| Compound | Space group | Case | Theory | Remark | Result |
|---|---|---|---|---|---|
| MgZnSe₂ | P4̄m2 | substitutional Na impurity at the Mg site (Na_Mg), atomically ordered alloy | HSE | not checked against measurements | highest stable charge 1 e; lowest stable charge -1 e |
| hydroxylated m-HfO₂(1̄11) termination (per nm²: 2.3 terminal OH, 2.3 μ-OH, 2.3 H₂O) | - | Cl atom (bonded to Mo) of intact adsorbed MoO2Cl2, at a coverage of 0.76/nm² | r²SCAN+rVV10 | a bond of the surface opens | bond length Cl-Mo 2.30 Å; height above the adsorbate-free surface's top heavy atom 2.7 Å |
| dissociation of adsorbed H₂O₂ into OOH* and H* on Ir(111) bearing 1.9 hexafluoroacetylacetonate per nm² | - | 1.61 nm² cell, hfac: hexafluoroacetylacetonate | harmonic transition-state theory on rev-vdW-DF2 | this method missed its lab check on clean surfaces' barriers; the barrier may be far too high, as the path may not begin at the reactant's lowest pose; any barrier to entering the layer is left out; only an estimate, as no saddle converged; may be too fast, as any rise to the separated fragments isn't counted; a reactant or product has no intact minimum; further bonds break past the saddle | log10 of the reaction probability per collision from the gas (300 °C, if the layer doesn't block it) -1.2 |
| clean p(2×2)-reconstructed Si₀.₅Ge₀.₅(100) surface with asymmetric dimers | - | surface Si atom (bonded to Si and 2 Ge, and to N of the adsorbate; 0.5 Å below the adsorbate-free surface's top heavy atom) beside intact adsorbed trisilylamine, at a coverage of 0.82/nm² | HSE06 ΔSCF on r²SCAN+rVV10 geometries | its lab check passed, but had no case like this; one random arrangement of the alloy; at best metastable, as a reacted form is lower | core-level Si 2p3/2 binding energy (from the vacuum level of the adsorbate-free surface, calibrated to one measured line) 105.02 eV; core-level Si 2p3/2 binding-energy shift (relative to the substrate's own line) 0.80 eV |
| pre-reaction complex of the gas-phase protolysis ScCl₃ + HBr → ScBrCl₂ + HCl | - | multiplicity = 1 | ωB97X-D3(BJ) | - | Sc-Cl distance (bond that the reaction breaks) 2.30 Å; Sc-Cl Mayer bond order (bond that the reaction breaks) 1.01; H-Br distance (bond that the reaction breaks) 1.43 Å; H-Br Mayer bond order (bond that the reaction breaks) 0.94; Sc-Br distance (bond that the reaction forms) 2.77 Å; Sc-Br Mayer bond order (bond that the reaction forms) 0.37 |
| bare anatase TiO2(101) | - | recoil ejection of O from the surface, recoil of the topmost O atom (2 O-Ti bonds to the surface) at 25° to the outward normal, random open azimuth, 1.16 nm² supercell at 0 K | r²SCAN | not checked against measurements | frozen-atom removal energy (to take neutral O far away with every atom frozen) 8.51 eV |
| NiSi₂ | Fm3̄m | vacancy-mediated Ti diffusion, substituting for Ni, as a complex with a vacant Ni site | optB86b-vdW on r²SCAN geometries | not checked against measurements; an upper bound; activation energies built on it missed their lab check | migration barrier (in all three dimensions) 2.03 eV; top of the highest hop in which the guest moves (above the lowest guest-vacancy pair) 2.03 eV |
| clean Si(100)-p(2×2) with buckled dimers | - | band of the Si-Cl stretch of Cl bonded to Si (one mode per cell) at the reacting site after the step HfCl4 → HfCl3* + Cl*, computational cell 1.2 nm² in area | GGA-PBEsol | not checked against measurements; the product may have lower forms; rough, from few k-points | infrared intensity (per cell, summed over both in-plane directions) 37 km/mol |
| TeO₂ glass | - | reaction Te-O + NH3 → Te-NH2 + H-O of one molecule with one Te-O bond, one site chosen for a low-lying TS, d(Te–O) = 1.95 Å, ∠Te–O–Te = 134°, 4 O on the attacked Te, 2 Te on the leaving O | transition-state theory on r²SCAN+rVV10 | not checked against measurements; a learned potential made the glass; leaves out any barrier to the bond's final parting; no tunnelling or back reaction | log10 of the prefactor in s⁻¹ (including the zero-point term, 900 °C) 13.9 |
| bare Mo(110) surface | - | band of the rock of CH3 bonded to C (mixed with the wag of CH2 bonded to C and Zn; the 2nd highest in wavenumber of 5 such; one mode per cell) at the reacting site after the step ZnEt2 → ZnEt* + Et*, computational cell 1.1 nm² in area | GGA-PBEsol | not checked against measurements; the product may have lower forms | infrared intensity (per cell, field normal to the surface) 31 km/mol |
| interstitially incorporated Mn in amorphous Si₃N₄ | - | charge state q = +2, electron chemical potential at midgap, average over the cells' most stable sites | r²SCAN+rVV10 on r²SCAN geometries | not checked against measurements; a learned potential made the glass; the guest binds to a flaw of the glass in some cells; the glass settled further in some cells | solution energy (against bulk Mn) 0.58 eV; solution energy (against a free Mn atom) -2.87 eV |
| silicon dangling bond back-bonded to three oxygen atoms near the interface of SiO₂ with Si₀.₇₅Ge₀.₂₅(001) coherently strained to Si | - | 3.6 Å into the amorphous SiO2 from interface 2, total charge 0, reaction: Si• + H2S → Si-SH + H | r²SCAN+rVV10 | one path at one site in one model; not checked against measurements | forward barrier 0.15 eV; reverse barrier 0.08 eV; reaction energy (final less initial state) 0.06 eV |
| gas-phase ligand exchange NbH3Cp2 + AlCl3 → NbH2Cp2Cl + AlHCl2 | - | - | transition-state theory with Eckart tunneling on r²SCAN-D4//ωB97X-D3(BJ) | not checked against measurements; overstated, as the saddle lies below the reactants; the pair may be trapped as a complex | log10 of the rate constant in cm³ molecule⁻¹ s⁻¹ (100 °C, high-pressure limit) -18.7; log10 of the rate constant in cm³ molecule⁻¹ s⁻¹ (200 °C, high-pressure limit) -16.6; log10 of the rate constant in cm³ molecule⁻¹ s⁻¹ (300 °C, high-pressure limit) -15.5; log10 of the rate constant in cm³ molecule⁻¹ s⁻¹ (400 °C, high-pressure limit) -15.2 |
| GaAs(110) with 1 ML OH atop surface Ga and 1 ML H atop surface As (one per site) | - | band of the torsion of OH bonded to Ga (one mode per cell) at the reacting site after the step O-H* + SiMe3(NMe2) → O-SiMe3* + HNMe2, computational cell 1.4 nm² in area | GGA-PBEsol | the product may have lower forms | harmonic wavenumber 525 cm-1 |
| dissociation of adsorbed HCOOH into adsorbed CHOH and O on Rh(111) with 1.9 preadsorbed Cp ligands per nm² | - | slab area 1.57 × 10⁻¹⁴ cm² per cell | optB88-vdW//rev-vdW-DF2 | not checked against measurements; an adsorbed state may be short-lived | reaction energy (each species adsorbed separately) 0.17 eV |
| amorphous In-Ga oxide (In:Ga = 1:2) | - | H atom (neighbours Ga at 1.53 Å (which has 3 O); nearest O at 2.24 and 2.69 Å) at an O vacancy holding one H (charge -1; as H on metal; the missing O was bonded to 3 Ga; nearest metals Ga at 1.6 Å, In at 2.2 Å, Ga at 2.3 Å, Ga at 2.9 Å and Ga at 3.4 Å) | LAK on r²SCAN geometries | such values missed their lab check, which had only other elements; a learned potential made the glass; metals trap two of the electrons, and in HSE06 such forms are almost never as stable as charge +1 | quadrupole coupling C_Q of ²H 0.086 MHz; field-gradient asymmetry η 0.06 |
| 4H-SiC | - | vacancy–Sc defect pair (V_C–Sc_Si), 4H polytype, charge -2, spin 1/2, on the hexagonal site of C and the quasi-cubic site of Si, about Cs symmetry, nucleus: Sc with 4 C at 2.18 to 2.95 Å, part of the defect and with the most spin | HSE | not checked against measurements | quadrupole coupling eQVzz/h of ⁴⁵Sc -1.91 MHz; field-gradient asymmetry η 0.20 |
| amorphous In-Ga-Zn oxide (In:Ga:Zn = 1:2:1) | - | O atom (bonded to 1 In, 1 Ga and 1 Zn at 1.84 to 2.10 Å), defect-free, quenched sample 8 | LAK on r²SCAN geometries | such values missed their lab check; a learned potential made the glass | quadrupole coupling C_Q of ¹⁷O 4.50 MHz |
| a free-standing (011) film of 4 cation layers cut from polar orthorhombic (Pca21) Hf0.5Zr0.5O2 | - | polar axis c, Hf and Zr in alternate planes, with 3 H2O taken up on each face and 1 × (H⁺ taken off on the positive face and H⁺ added on the negative face) per 37 Å² cell | HSE06 on r²SCAN+rVV10 geometries | not checked against measurements; the bare film is only metastable | energy change from the bare film (per cell, taking up H2O, negative if favorable) -8.111 eV |
| a-SiO₂ with 4.1 surface OH sites per nm² | - | band of the symmetric C-H stretch of CH3 bonded to N (2 modes per cell) at the reacting site before the step O-H* + (O)2Hf(C5H5)(NMe2)* → (O)3Hf(C5H5)* + HNMe2 (earlier: HfCp(NMe2)3 binds at O-H and loses NMe2 as HNMe2, then the grafted group loses NMe2 as HNMe2 to another O-H), computational cell 1.5 nm² in area | GGA-PBEsol | not checked against measurements; one small patch, and a learned potential made the glass | infrared intensity (per cell, field normal to the surface) 2.2 km/mol |
| K on W's site in amorphous W36Si14N50 | - | mean over sites | r²SCAN | not checked against measurements; a learned potential made the glass; the glass settled further at some sites | substitution energy (against bulk K and bulk W) 1.42 eV |
| GaN (wurtzite), Mg content 8.33% and Zr content 8.33% of cation sites | - | (0001) film, in-plane biaxial strain 0%, a single quasi-random Ga₄₀Mg₄Zr₄N₄₈ configuration | r²SCAN+rVV10 | - | mean Bader charge of Ga 1.66 e |
| monoclinic ZrO₂ | P2₁/c | substitutional Pd impurity at the Zr site (Pd_Zr), M_tot = 1 μ_B at q = +1, M_tot = 0 μ_B at q = 0 | r²SCAN | the same atoms are lower as another defect; such energies were too low in their lab check | vertical emission energy if radiative (electron capture at charge +1) 3.33 eV |
| hydrogenated amorphous carbon with 36 atomic percent hydrogen (simulated as C₉₆H₅₄) | - | reaction C=C + NH3 → C(NH2)-CH of one molecule with one C=C bond, at one 1.32 Å bond picked as typical, with the attacked C bonded to 3 C, and the double bond's other C to 3 C at angles of 116° and 126° to the bond, with the molecule beside it, before it reacts | r²SCAN+rVV10 | the glass is a bond-switching model | distance from the attacked C to the double bond's other C 1.33 Å; distance from the attacked C to the molecule's N 3.77 Å; distance from the molecule's N to the transferred H 1.02 Å; distance from the double bond's other C to the transferred H 2.58 Å |